Calculated properties

| Crystal | Space group | System | Method | Remark | Result |
|---|---|---|---|---|---|
| C2 Sn2 Ti1 Zr3 | P3m1, #156 | - | r²SCAN | - | DOS near E_F (about ±0.2 eV) 0.414 states/eV per atom; polycrystalline shear modulus in the Voigt-Reuss-Hill approximation 89.28 GPa; E_Hill 220.0 GPa; C11 246.2 GPa; C12 63.33 GPa; C13 90.27 GPa |
| Hf2 Se3 Te3 Ti1 | P3m1, #156 | - | HSE12s | doubtful: the average over energy may be far from the value at the Fermi level itself, and can even change the other way | DOS near E_F (about ±0.2 eV) 0.168 states/eV per atom |
| Nb1 S3 Te3 W2 | Cm, #8 | (100)-plane biaxial strain: +2.4% | rVV10 | - | DOS near E_F (about ±0.2 eV) 0.404 states/eV per atom; strain energy per atom 6.336 meV per atom; average in-plane stress (tensile positive) 1.720 GPa |
| Co1 Fe6 Pt2 Ru1 | P4mm, #99 | - | r²SCAN | - | DOS near E_F (about ±0.2 eV) 0.717 states/eV per atom; spin polarisation near the Fermi level -21.60 %; maximum local spin moment 3.229 μB |
| Ge1 Pt3 S4 | Pmm2, #25 | - | r2SCAN+rVV10 | - | DOS near E_F (about ±0.2 eV) 0.475 states/eV per atom |
| Ti4CrN5 | R-3m | on the lattice of Hf4CrN5 | GGA-PBEsol | - | DOS near E_F (about ±0.2 eV) 0.499 states/eV per atom; spin polarisation near the Fermi level -0.23 %; maximum local spin moment 2.316 μB |
| Ge2 Pd5 Sr1 | Immm, #71 | at 6 gigapascals | TASK | - | DOS near E_F (about ±0.2 eV) 0.362 states/eV per atom |
| Au6 La1 Si2 | P4/mmm, #123 | - | r2SCAN+rVV10 | - | DOS near E_F (about ±0.2 eV) 0.361 states/eV per atom |